Simulation summary

a VIrAl2(110) slab (space group Fm-3m) (thickness t = 4.3 Å) was studied in PBEsol+DMFT, where its largest persistent d-electron local moment in the paramagnet equals 1.519 Bohr magnetons, its max. instantaneous d moment equals 2.366 Bohr magnetons and its quasiparticle mass renormalization equals 2.059.
Within DFT-r2SCAN, Se_In⁰ in ordered InTe0.5Se0.5 (space group R-3m) (28-atom cell, μ_i = μ_i(pure element)) is found to have a defect formation energy of 1.04 eV.
Cl_Br in demicheleite-(Br) (BiSBr) (space group Pnma) (1 of 8 replaced) was studied in PBE0@PBE, where its calculated maximum gap around the Fermi energy equals 3.307 eV and its calculated E_LUMO − E_HOMO equals 3.307 eV. When undoped BiSBr (SbSI type, Pnma) is measured, the band gap is 1.88 eV.
Within HSEsol, GdRu2B2 (space group Fddd) is found to have a calculated band-gap energy of 0.00 eV.
Ag_i⁰ in KAgRuCl6 (space group P312) (simulation box of 27 atoms) was studied in DFT-PBEsol, where its calculated maximum gap around the Fermi energy equals 1.443 eV and its calculated E_LUMO − E_HOMO equals 0.000 eV.
Within DFT-PBEsol, H_O in ZrSiO4 (space group I4_1/amd) (1 of 24 replaced) is found to have a substitution energy of 6.43 eV.
an ordered In0.5Ga0.5S0.5Se0.5(100) slab (space group Pmn2_1) (thickness t = 5.8 Å) was studied in HSE06+D3(BJ), where its calculated minimum direct band gap equals 1.275 eV.
MoBiF6 (space group R-3) was studied in DFT-r2SCAN, where its a-axis length equals 5.387 angstrom, its unit-cell parameter c equals 15.47 angstrom, its theoretical density equals 5.368 g/cm³, its ⟨d_NN⟩ equals 2.082 angstrom and its closest atom–atom distance equals 2.055 angstrom.
Within DFT-HSE06, ScIn2CrO6 (space group R3) is found to have a magnetic moment of 0.30 μB per atom.
Within DFT-PBEsol, a neutral Sr interstitial in SrRh4Ga6 (space group P-6m2) (33-atom cell) is found to have a maximum atomic displacement in the host lattice of 1.232 angstrom.
Va_Pb⁰ (site 1 of 2) in Pb6S5Te (space group C2/m) (36-atom cell, μ_i = μ_i(pure element)) was studied in DFT-PBEsol, where its defect formation energy equals 2.12 eV.
Within DFT-PBEsol, a PtSeTe(010) slab (space group P2_1/m) (thickness t = 9.8 Å) is found to have a vacuum work function of 4.96 eV.
a Hf2CrSi2(100) slab (space group P4/mbm) (thickness t = 12.8 Å) was studied in DFT-HSE06 (remark: doubtful: it includes the strain energy of another functional's geometry), where its γ_surf equals 1.51 J/m^2.
Ti5TaN6 (space group C2/m) was studied in r2SCAN+D3(BJ)-ATM+SOC, where its density of states within about 0.4 eV of the Fermi energy equals 0.427 states/eV per atom.
Within r2SCAN+rVV10, Mg2MnBr6 (space group P-31m) is found to have a theoretical density of 4.059 g/cm³, a ⟨d_NN⟩ of 2.672 angstrom, an a-axis length of 6.635 angstrom, a unit-cell parameter c of 6.256 angstrom and a mean interatomic distance between bromine and its 3 nearest neighbouring atoms of 2.675 angstrom.
Within DFT-HSE06, Mg2C3 (space group Pnnm) is found to have an enthalpy of formation of 0.12 eV per atom. In experiments on it, the formation enthalpy is 79.5 kJ/mol, or 0.165 eV/atom (298 K).